{"compound": "Sc3Al2GaN6", "space_group": "Pmm2", "method": "vdW-DF2", "average electron effective mass [m0]": 0.40}
{"compound": "Ge2SiN4", "space_group": "I-42d", "method": "WC", "remark": "doubtful: it includes the strain energy of another functional's geometry", "formation enthalpy [eV/atom]": -0.5}
{"compound": "NiPSe3", "space_group": "R3", "system": "(0001) biaxial strain, ε_∥ = +1.5%, ε_⊥ = 0", "method": "r2SCAN+rVV10", "harmonic average of the effective mass of holes over crystal directions [m0]": 1.238, "maximum spin magnetic moment on a single atom [μ_B]": 1.307, "ΔE vs. the undeformed cell [meV atom⁻¹]": 4.636, "half-trace of the in-plane stress tensor (compression negative) [GPa]": 2.352}
{"compound": "CdBr2", "system": "2D sheet", "method": "PBE+D3(BJ)", "remark": "doubtful", "harmonic average of the effective mass of holes over crystal directions [m0]": 1.669}
{"compound": "ordered Sn0.5Si0.5C", "space_group": "P-4m2", "system": "-1% isotropic strain within the (100) plane", "method": "DFT-PBEsol", "static dielectric constant": 12}
{"compound": "TiWPtCu", "space_group": "P4mm", "method": "RPBE", "mean density of states in a window of roughly ±0.2 eV centred on E_F [states/eV per atom]": 1.128, "average electron speed at the Fermi level [10⁵ m/s]": 1.885}
{"compound": "ZnCd2Te3", "space_group": "Imm2", "method": "Stillinger-Weber (force field)", "bulk modulus B_0 [GPa]": 46}
{"compound": "AgCoSi2", "space_group": "Pmn21", "system": "pressurized to 1.5 GPa", "method": "MACE-MPA-0 (machine-learned potential)", "volume per atom [Å³ per atom]": 14}